Simulation summary

Within r²SCAN-D4//ωB97X-D3(BJ), electron-impact ion-pair formation from gas-phase Al(CF3)Cl yielding AlCl⁺ and CF3⁻ (remark: not checked against measurements) is found to have a thermodynamic energy threshold E_thr at 0 K of 8.87 eV.

dissociative ionization of gas-phase AsS2 by electron impact to give AsS⁺ + S + 2e⁻ was studied in r²SCAN-D4//ωB97X-D3(BJ) (remark: not checked against measurements), where its thermodynamic energy threshold E_thr at 0 K equals 10.93 eV.

the reaction SnH2(SiH3)(g) + e⁻ → SnH2⁻(g) + SiH3(g) was studied in CCSD(T)//ωB97X-D3(BJ) (remark: not checked against measurements), where its thermodynamic energy threshold E_thr at 0 K equals 0.53 eV.

the gas-phase dissociative ionization e⁻ + TeMeCl → TeMe + Cl⁺ + 2 e⁻ was studied in r²SCAN-D4//ωB97X-D3(BJ) (remark: not checked against measurements), where its thermodynamic energy threshold E_thr at 0 K equals 15.66 eV.

Within CCSD(T)//ωB97X-D3(BJ), ion-pair dissociation of gaseous Ga(O2CH) into Ga⁺ and O2CH⁻ by electron impact (remark: not checked against measurements) is found to have a thermodynamic energy threshold E_thr at 0 K of 7.29 eV.

the gas-phase ion-pair formation e⁻ + CoO(OH) → Co(OH)⁺ + O⁻ + e⁻ was studied in CCSD(T)//ωB97X-D3(BJ) (remark: not checked against measurements; some of this molecule's thresholds have a large triples correction), where its thermodynamic energy threshold E_thr at 0 K equals 11.24 eV.

dissociative ionization of gas-phase TeOCl2 by electron impact to give TeCl2⁺ + O + 2e⁻ was studied in CCSD(T)//ωB97X-D3(BJ) (remark: not checked against measurements), where its thermodynamic energy threshold E_thr at 0 K equals 12.59 eV.

dissociative electron attachment to gas-phase SnCl2I yielding SnCl2⁻ + I was studied in B2GP-PLYP-D3(BJ)//ωB97X-D3(BJ) (remark: not checked against measurements), where its thermodynamic energy threshold E_thr at 0 K equals -0.79 eV.

the gas-phase dissociative electron attachment e⁻ + SiEtCl3 → SiCl3⁻ + C2H5 was studied in PBE0-D3(BJ)//ωB97X-D3(BJ) (remark: not checked against measurements), where its thermodynamic energy threshold E_thr at 0 K equals 0.90 eV.

Within ωB97M-V//ωB97X-D3(BJ), the gas-phase dissociative ionization e⁻ + 4-NCC6H4NH2 → C7H5N2⁺ (SMILES N#Cc1ccc([NH])cc1) + H + 2 e⁻ (parent molecule: 4-aminobenzonitrile) is found to have a thermodynamic energy threshold E_thr at 0 K of 12.53 eV.

Within ωB97M-V//ωB97X-D3(BJ), the gas-phase ion-pair dissociation e⁻ + GeCl(OH) → Ge(OH)⁺ + Cl⁻ + e⁻ (remark: not checked against measurements) is found to have a thermodynamic energy threshold E_thr at 0 K of 7.49 eV.

Within r²SCAN-D4//ωB97X-D3(BJ), the gas-phase dissociative ionization e⁻ + BHMeCl → BHMe⁺ + Cl + 2 e⁻ (remark: not checked against measurements) is found to have a thermodynamic energy threshold E_thr at 0 K of 12.37 eV.

dissociative electron attachment to gas-phase Si(SiH3)Cl forming SiH3⁻ and SiCl was studied in ωB97M-V//ωB97X-D3(BJ) (remark: not checked against measurements), where its thermodynamic energy threshold E_thr at 0 K equals 1.03 eV.

the gas-phase dissociative ionization e⁻ + GaH3(NHMe2) → GaH3⁺ (as loosely held pieces) + HNMe2 + 2 e⁻ was studied in r²SCAN-D4//ωB97X-D3(BJ) (remark: not checked against measurements), where its thermodynamic energy threshold E_thr at 0 K equals 11.26 eV.

Within PBE0-D3(BJ)//ωB97X-D3(BJ), e + SnCl4(NH3) → NH3 + SnCl4+ + 2e (dissociative ionization, gas phase) (remark: not checked against measurements) is found to have a thermodynamic energy threshold E_thr at 0 K of 11.69 eV.

the gas-phase dissociative electron attachment e⁻ + HfCl4(PMe3) → HfCl3(PMe3)⁻ + Cl was studied in B2GP-PLYP-D3(BJ)//ωB97X-D3(BJ) (remark: not checked against measurements; a ground state's spin is unsure), where its thermodynamic energy threshold E_thr at 0 K equals 4.45 eV.

the gas-phase ion-pair dissociation e⁻ + CBrI → CBr⁺ + I⁻ + e⁻ was studied in PBE0-D3(BJ)//ωB97X-D3(BJ) (remark: not checked against measurements), where its thermodynamic energy threshold E_thr at 0 K equals 8.04 eV.

the gas-phase dissociative electron attachment e⁻ + Ru(CO)2(PH3) → Ru(CO)2⁻ + PH3 was studied in B2GP-PLYP-D3(BJ)//ωB97X-D3(BJ) (remark: not checked against measurements), where its thermodynamic energy threshold E_thr at 0 K equals 0.20 eV.

the gas-phase dissociative electron attachment e⁻ + SnMe2Br → SnMeBr⁻ + CH3 was studied in B2GP-PLYP-D3(BJ)//ωB97X-D3(BJ) (remark: not checked against measurements), where its thermodynamic energy threshold E_thr at 0 K equals 0.06 eV.

Within PBE0-D3(BJ)//ωB97X-D3(BJ), dissociative electron attachment to gas-phase MoH2F4 yielding MoHF4⁻ + H (remark: not checked against measurements) is found to have a thermodynamic energy threshold E_thr at 0 K of -1.59 eV.

the gas-phase dissociative electron attachment e⁻ + SiH2FBr → SiH2F⁻ + Br was studied in CCSD(T)//ωB97X-D3(BJ) (remark: not checked against measurements), where its thermodynamic energy threshold E_thr at 0 K equals 2.66 eV.

dissociative ionization of gas-phase ZrOCl by electron impact to give ZrO⁺ + Cl + 2e⁻ was studied in ωB97M-V//ωB97X-D3(BJ) (remark: not checked against measurements), where its thermodynamic energy threshold E_thr at 0 K equals 11.49 eV.

the gas-phase dissociative electron attachment e⁻ + ZnEt(SH) → Zn(SH) + C2H5⁻ was studied in ωB97M-V//ωB97X-D3(BJ) (remark: not checked against measurements), where its thermodynamic energy threshold E_thr at 0 K equals 3.12 eV.

Within r²SCAN-D4//ωB97X-D3(BJ), the gas-phase dissociative ionization e⁻ + SiCl2(OH) → SiCl(OH)⁺ + Cl + 2 e⁻ (remark: not checked against measurements) is found to have a thermodynamic energy threshold E_thr at 0 K of 12.15 eV.

the gas-phase dissociative ionization e⁻ + AlMe3(PMe3) → AlMe3 + PMe3⁺ + 2 e⁻ was studied in r²SCAN-D4//ωB97X-D3(BJ) (remark: not checked against measurements), where its thermodynamic energy threshold E_thr at 0 K equals 8.48 eV.

Within B2GP-PLYP-D3(BJ)//ωB97X-D3(BJ), the gas-phase dissociative ionization e⁻ + TaOI2 → TaOI + I⁺ + 2 e⁻ (remark: not checked against measurements; includes a large, rough spin-orbit shift; a ground state's spin is unsure) is found to have a thermodynamic energy threshold E_thr at 0 K of 14.20 eV.

the gas-phase dissociative electron attachment e⁻ + GaMe(Me-amd) → GaMe + Me-amd⁻ (Me-amd: N,N'-dimethylacetamidinato) was studied in r²SCAN-D4//ωB97X-D3(BJ) (remark: not checked against measurements), where its thermodynamic energy threshold E_thr at 0 K equals 0.78 eV.

the gas-phase dissociative electron attachment e⁻ + SiF2(OEt) → SiF2⁻ + OEt was studied in PBE0-D3(BJ)//ωB97X-D3(BJ) (remark: not checked against measurements; a structure keeps a stray imaginary mode), where its thermodynamic energy threshold E_thr at 0 K equals 2.37 eV.

Within B2GP-PLYP-D3(BJ)//ωB97X-D3(BJ), the gas-phase dissociative ionization e⁻ + Ru(PhEt) → Ru + PhEt⁺ + 2 e⁻ (PhEt: ethylbenzene) (remark: not checked against measurements; an atom's spin-orbit lowering may be too small) is found to have a thermodynamic energy threshold E_thr at 0 K of 10.81 eV.

the gas-phase dissociative electron attachment e⁻ + In(NEtMe)2 → In(NEtMe) + NEtMe⁻ was studied in r²SCAN-D4//ωB97X-D3(BJ) (remark: not checked against measurements), where its thermodynamic energy threshold E_thr at 0 K equals 0.17 eV.

Within r²SCAN-D4//ωB97X-D3(BJ), the gas-phase dissociative electron attachment e⁻ + Zr(tBu)Cl3 → ZrCl3 + tBu⁻ (remark: not checked against measurements) is found to have a thermodynamic energy threshold E_thr at 0 K of 2.66 eV.

Within r²SCAN-D4//ωB97X-D3(BJ), the gas-phase dissociative ionization e⁻ + PH2(CF3) → PH(CF3) + H⁺ + 2 e⁻ (remark: not checked against measurements) is found to have a thermodynamic energy threshold E_thr at 0 K of 16.97 eV.